HSE06-D3(BJ)//r²SCAN+rVV10 gives the etch step (*Si)2(*SiF)GeF → the surface without it + GeF2(g) (GeF2 leaving, with its neighbour's F; Ge in place of the reacting Si atom) on F-terminated Si(100)-(2×1), one F per dimer atom (1.18 nm² cell) (remark: not checked against measurements; for the first to leave a perfect terrace) a ΔE_r for forming the adsorbed products, before they desorb of 4.11 eV.
RPBE//rev-vdW-DF2 gives the reaction Ru(Me-amd)2* + H* → Ru(Me-amd)* + HMe-amd* on Ru(10-11) (HMe-amd: N,N'-dimethylacetamidine, Me-amd: N,N'-dimethylacetamidinate) (remark: this method puts whole depositions too far uphill) a surface reaction energy ΔE, each adsorbate in its own cell of 0.27 eV.
DFT (PBEsol) predicts that interstitial P in 4H-SiC in P63mc (in the lowest form on its migration path) (remark: a rival form or path lies close; not checked against measurements) has a relaxation volume for q = -1, E_F at the VBM of 22.3 Å³ and a trace of the relaxation volume tensor for q = -1, E_F at the CBM of 22.2 Å³.
PBE0-D3(BJ)//ωB97X-D3(BJ) gives the electron-induced dipolar dissociation of gaseous InFI2 into I⁻ and InFI⁺ (remark: not checked against measurements) a reaction threshold energy from thermochemistry at 0 K of 7.63 eV.
rev-vdW-DF2 predicts that the surface step HI* + O* → OH* + I* over Al/Ni-terminated NiAl(110) (remark: not checked against measurements) has a surface reaction energy ΔE, each adsorbate in its own cell of -1.18 eV.
DFT (LDA) gives a bilayer of H-MoSTe (Te-Mo-S from the bottom) on MoSe2 sliding from AbA BaB to AbA CbC stacking (sites lettered from the bottom, anions in capitals, strained to a common lattice) (remark: not checked against measurements) a lattice constant of 3.268 angstrom, an electrostatic potential step change (top − bottom, in vacuum) of 19.2 mV, a half the magnitude of the change in 2D out-of-plane polarization on switching of 0.085 pC/m, a barrier height ΔE for sliding out of the AbA BaB registry of 53.12 meV per unit cell, an E_barrier/area for interlayer sliding from AbA BaB of 5.745 meV/Å² and a lateral sliding barrier from the AbA CbC-stacked structure of 0.51 meV per unit cell.
DFT (r2SCAN) gives the F-43m phase of InP with Si-for-In substitution at 6.25% of the In positions (doping level 1.2×10²¹ cm⁻³) (periodic array of neutral dopants, at the undoped r2SCAN+rVV10 lattice, no spin-orbit coupling) (remark: not checked against measurements) an impurity scattering potential for electrons (rms matrix element times cell volume) at q = 1.07 Å⁻¹ and 0.81 eV from the conduction band edge of 48 eV Å³.
DD-PBE0 on r²SCAN geometries gives an extra Al atom in amorphous AlN (charge +1, Fermi level at mid-gap, mean over cells' lowest sites) (remark: not checked against measurements; a learned potential made the glass; an electronic state is unsure) a solution energy with a gas-phase Al atom as reference of -3.63 eV.
r²SCAN with half a core hole predicts that an O atom (of a hydroxyl; neighbours Ga at 1.84 Å (which has 4 O), Ga at 1.87 Å (5 O); H at 1.006 Å; 1.01 Å from the defect) at interstitial H (charge +1; as a hydroxyl; nearest metals Ga at 2.3 Å, Ga at 2.4 Å, Ga at 2.4 Å, Ga at 2.8 Å and Ga at 3.0 Å) in amorphous Ga2O3 (1 eV broadening, energy scale calibrated to ZnO's measured peak) (remark: such values missed their lab check; a learned potential made the glass) has a leading-edge position of the O K-edge XAS at σ_abs = 0.25 Mb of 534.53 eV, a centre of gravity of the oxygen K-edge X-ray absorption spectrum over 528–548 eV of 540.80 eV, an oxygen K-edge absorption peak energy (1st of 2 peaks) of 536.7 eV and a position of the 2nd of 2 oxygen K-edge absorption peaks of 540.5 eV.
PBEsol at r²SCAN's lattice gives the H_i–La_Al pair in alpha-aluminium oxide in #167 (charge +1, C1 symmetry) a length of the defect's H-O bond of 1.010 angstrom and a d(H···O) from the defect H to the closest acceptor it faces of 1.699 angstrom.
DFT (PBEsol) gives interstitial Ti in wurtzite GaN in P63mc (in the lowest form on its migration path) (remark: not checked against measurements) a relaxation volume for q = +3, E_F at the VBM of 17.0 Å³ and a trace of the relaxation volume tensor for q = +3, E_F at the CBM of 33.8 Å³.
DFT (r2SCAN) gives sodium diffusing by the vacancy mechanism in nickel monosilicide (NiSi) in #62 (on Si's site, paired with a vacancy of Si, axes b < a < c) (remark: not checked against measurements) a solute–vacancy binding energy (positive = attractive) of 0.03 eV.
DFT (r2SCAN) predicts that an O atom (bonded to 2 In and 2 Zn at 1.94 to 2.27 Å) in amorphous InGaZnO4 generated with a cooling rate of 3 K/ps (defect-free, quenched sample 5) (remark: such values missed their lab check; a learned potential made the glass) has a ¹⁷O quadrupole coupling constant (C_Q) of 2.44 MHz and an EFG asymmetry parameter η of 0.73.
r²SCAN with HSE06 band edges predicts that the Ge_Y defect in Al3N4Y in #8 (an ordered alloy, with the pure elements as reservoirs) (remark: not checked against measurements) has a ΔH_f (E_F = E_VBM + E_g/2) of 0.80 eV and a favored charge state for the Fermi level at the gap center of 1 e.
r²SCAN+rVV10 predicts that the reaction Al(C2H5)* + F* + Zn(C2H5)2(g) → Al(C2H5)2* + ZnF(C2H5)(g) at a top Al atom (originally bonded to 5 F) on α-AlF3(01-12) at its fivefold site (1.92 nm² cell) (remark: not checked against measurements; a state may be metastable) has a ΔE_uptake of the ligand of 2.79 eV.
RPBE on rescaled r²SCAN geometries predicts that the substitutional Ru-Ru pair on Al sites in aluminum (Al) in #225 (108-site supercell) (remark: the same calculation in r2SCAN missed its lab check on indium's pairs in Cu and Ag; takes r2SCAN's k-mesh correction, which is too large for this functional; the interaction reaches far, so further shells and periodic images may matter; may not be converged with the k-mesh) has a binding energy E_b in the most energetically favorable arrangement identified (positive values indicate attraction) of 0.203 eV.
DFT (r2SCAN) predicts that B segregant at the coincidence interface between Ir(111) and β-Si3N4(0001) (most stable interstitial site, one solute atom per 1.60 nm², matched at 25:3 surface cells, rotated by 30°, Si3N4 strained by 3.2% and 3.2%) (remark: not checked against measurements; an idealized interface, with no sites tried inside the Si3N4) has a solute segregation energy, referenced to an interstitial site in bulk Ir (negative values favour segregation) of -2.64 eV.
DFT (r2SCAN) gives an O vacancy (charge +1; the missing O was bonded to 1 In and 2 Ga; nearest metals Ga at 1.7 Å, Ga at 1.7 Å, In at 2.6 Å, In at 3.6 Å and In at 3.9 Å) in amorphous oxide of In and Ga in the atomic ratio 1:1 (remark: not checked against measurements; a learned potential made the glass; this form is never the stable one in HSE06) an overall ESR hyperfine broadening from In, Ga and H nuclei (standard deviation σ) of 60.6 mT, a standard deviation of the full EPR spectrum due to In, Ga and H hyperfine splittings excluding the largest-contributing nucleus of 29.2 mT and an unpaired-spin participation ratio relative to the cell size (about 180 atoms) of 0.043.
transition-state theory on rev-vdW-DF2//r²SCAN+rVV10 gives the reaction Mo(PhEt)2 → Mo(PhEt)* + PhEt* (Mo(PhEt)2 = bis(ethylbenzene)molybdenum) at a full inhibitor layer of acetic acid (bound by AcOH → C2H3O2* + ½ H2; 5.6 per nm²) on bare TiN(100) (1.78 nm² cell, gas at 10 Pa) (remark: not checked against measurements; from a constrained structure, not a true saddle; its electronic state is in doubt; the final products' energy is unknown; with estimated vibrations) a base-10 logarithm of the per-site net rate in s⁻¹ at 150 °C, assuming no competing reactions of -81.9, a base-10 logarithm of the per-site net rate in s⁻¹ at 250 °C, assuming no competing reactions of -66.6 and a base-10 logarithm of the per-site net rate in s⁻¹ at 350 °C, assuming no competing reactions of -56.2.
DFT (r2SCAN) gives the asymmetrical tilt boundary (0 1 -1)/(1 5 -6) in face-centered cubic rhodium, tilt axis [111], misorientation 8.9° (remark: a lower structure may exist) an area-normalized excess volume of 0.20 angstrom and a min. Rh-Rh interatomic distance, d_min of 2.44 angstrom.
ωB97M-V//ωB97X-D3(BJ) predicts that gaseous NiH2⁻ (anion of: nickel dihydride) has a spin multiplicity of the lowest electronic state of 2.
DFT (r2SCAN) gives a Si dangling bond (backed by three Si, a model of the Pb1 centre) near the interface of Si4O5N2/Si(001) (1.0 Å into the Si from interface 2, total charge +1, reaction: Si-H + H in a bond of the channel → bare Si + H2) (remark: one path at one site in one model; the H2 is bound to the site; the same calculation in HSE06 missed its lab check) a backward barrier of 0.42 eV.
transition-state theory on rev-vdW-DF2//r²SCAN+rVV10 (no better than guessing on published processes) gives the initial uptake of dicarbonyl(methylcyclopentadienyl)(nitrosyl)molybdenum after the inhibitor acetic acid (100 Pa; a full layer wherever it stays) on bare Mo(110) surface versus an amorphous Si3N4 surface with 4.3 NH2 per nm² and 4.3 NH per nm² (precursor at 10 Pa) (remark: this method missed its lab check on sticking probabilities; first steps on ideal surfaces, not a film's selectivity; one patch of a glass that a learned potential made; the slab has a lower form; this approach missed its lab check on selectivity; uptake on Si3N4 may be too high) a log10 of the uptake rate ratio of Mo(110) to Si3N4 at 150 °C of 20.5.
r²SCAN+rVV10 predicts that the perovskite polymorph of PrAlO3 (stress-free, space group R-3c, pseudocubic axes a ≤ b ≤ c) (remark: this method missed its lab check) has a frequency of the a-polarised soft phonon of 166 cm-1, a soft-mode wavenumber along b of 166 cm-1, a soft-mode frequency ω_s in the c direction of 166 cm-1, a soft-mode fraction of the ionic dielectric constant along a of 0.34, a soft-mode share of the b-axis lattice permittivity of 0.34 and a soft-mode dielectric strength normalised to the sum over all polar phonons (E ∥ c) of 0.34.